* monoclinic Cd2 Ga2 Se5 in No. 4: r2SCAN density ρ 5.31 g/cm3, signed distance to the hull of all other phases (positive above) 8 meV per atom, crystal binding energy relative to isolated atoms 3.02 eV per atom
* tetragonal Al1 Ba24 Mn7 O40 in No. 119: r2SCAN+U theoretical bandgap energy 0.95 eV
* orthorhombic La3 O6 Ti1 in No. 36: HSE06 V/N 16.0 Å³/atom
* monoclinic Co13 In5 Sc36(010) slab in No. 12: r2SCAN (remark: on (010), C next to Sc, H to Co and Sc) adsorption energy ΔE_ads of CH4 dissociated into neighboring fragments, calculated with r2SCAN -1.23 eV
* orthorhombic Np1 Te3 in No. 63: r2SCAN+rVV10 density ρ 8.34 g/cm3, signed distance to the hull of all other phases (positive above) -25 meV per atom, crystal binding energy relative to isolated atoms 4.07 eV per atom, N(EF) 0.28 per eV per atom
* triclinic As8 Cu1 O32 Sr3 Zr4 in No. 1: PBEsol (remark: the magnetic order is undecided) net magnetic moment μ 0.02 μ_B/atom
* tetragonal K2 Mn1 O7 V2 in No. 113: r2SCAN+U E_f -2.39 eV per atom
* monoclinic Al1 Na1 O8 W2 in No. 13: r2SCAN+U density ρ 6.71 g/cm3, signed distance to the hull of all other phases (positive above) -8 meV per atom
* MgGa2GeN4 in I-42m, (110) surface: r2SCAN+rVV10 (remark: from the mean of two faces 0.9 eV apart) EA (semi-local DFT) 3.46 eV, ionization energy (IE) calculated with a semilocal XC functional 6.05 eV
* orthorhombic In4 Nd1 Ni1 in No. 63: r2SCAN density ρ 8.18 g/cm3, signed distance to the hull of all other phases (positive above) 3 meV per atom, N(EF) 0.36 per eV per atom
* triclinic O28 P7 Re1 Zr4 in No. 1: r2SCAN E_f -2.73 eV per atom
* orthorhombic Mo2 W1(001) slab in No. 69: RPBE (remark: on (001), next to Mo) dissociation barrier of adsorbed CO (RPBE) 1.06 eV, transition-state energy ETS for dissociative adsorption of CO with the RPBE functional -0.47 eV, RPBE energy of CO fragments coadsorbed on neighboring sites -2.12 eV
* hexagonal Rh1 Sn1 Tb1 in No. 189: r2SCAN E_f -0.97 eV per atom
* hexagonal Al3 C8 V12 in No. 193, isolated S impurity: r2SCAN heat of solution of sulfur on the carbon sublattice 0.43 eV, solution energy of S on the C site at saturation 2.85 eV, misfit volume of substitutional sulfur on the carbon sublattice 8.8 Å3
* triclinic Se1 Te1 in No. 1, Na_i center: r2SCAN+rVV10, against HSE06's band edges donor ionization energy ΔED from the conduction band edge 0.13 eV, EA − EV 0.88 eV, trap depth of the deepest defect level, relative to the nearest band edge 0.13 eV
* trigonal Al1 Ge1 Te3 in No. 162: evGW0 from r2SCAN Eg^dir (evGW₀) 2.07 eV
* rhombohedral Ca1 O3 Sb1 in No. 146: r2SCAN net magnetic moment μ 0.00 μ_B/atom
* IrSb in P63/mmc: r2SCAN A({0001})/A_total from the Wulff construction 0.0 %
* PtBi3 in Im-3: r2SCAN E_f -0.17 eV per atom
* tetragonal Pb1 Si3 in No. 115, face: (0 0 1): r2SCAN (remark: with most of the surface rearranged) surface energy weighted by Wulff facet area fractions 0.70 J m-2, dominant facet family's share of the equilibrium crystal shape (ECS) area 63 %, equilibrium morphology flatness 1.09, elongation of the equilibrium crystal habit 1, sphericity Ψ of the equilibrium particle shape 0.94, formation energy of a 5-nanometer particle 0.421 eV per atom
* CdAs4 in P21/c: r2SCAN+rVV10 elongation of the equilibrium crystal habit 1.06, equilibrium morphology flatness 1.28, dominant facet family's share of the equilibrium crystal shape (ECS) area 22 %, surface energy weighted by Wulff facet area fractions 0.579 J m-2, formation energy of a 5-nanometer particle 0.038 eV per atom, sphericity Ψ of the equilibrium particle shape 0.93
* cubic Hf1 O1 S1 in No. 198: DD-RSH-CAM with spin-orbit coupling theoretical excess of the smallest direct bandgap over the fundamental bandgap at the DD-RSH-CAM level 0.79 eV
* cubic ordered ZnSe0.875S0.125 in No. 216: r2SCAN E_f -0.86 eV per atom
* monoclinic Fe3 Ni3 P2 in No. 5: r2SCAN net magnetic moment μ 0.00 μ_B/atom